DFT results

Mg3Pd2AuGa3 [P-62m, No. 189] by DFT (PBEsol) => bulk modulus K 94 GPa
Mg6S5Se [C2/m, No. 12] by PET-MAD-S 1.6 (machine-learned potential) => bulk modulus K 77 GPa
MgPdCuGa [F-43m, No. 216] by SG4 => bulk modulus K 121 GPa
Mo2W7 [P-3m1, No. 164] by MACE-MPA-0 (machine-learned potential) => bulk modulus K 353 GPa
ZnCdHg2SeTe3 [Pmm2, No. 25] by DFT (PBEsol) => bulk modulus K 45 GPa
AgZrRuRh [F-43m, No. 216] by HSE06 hybrid DFT => bulk modulus K 180 GPa
HfPdPb [F-43m] by DFT (PBEsol) => bulk modulus K 126 GPa
Ca3HfZr2N6 [C2/m, No. 12] by PET-MAD-S 1.6 (machine-learned potential) => bulk modulus K 169 GPa
YAg4Zn2 [I4/mmm, No. 139] by PET-OMat-S (machine-learned potential) => bulk modulus K 84 GPa
Sr2MnMgO2Se2 [Cm, No. 8] by PET-OMat-S (machine-learned potential) => bulk modulus K 53 GPa
Rb2BaThTe4 [P2/m, No. 10] by DFT (PBEsol) => bulk modulus K 24 GPa
Li2AcAlTe3S [Cm] by DFT (PBEsol) => bulk modulus K 36 GPa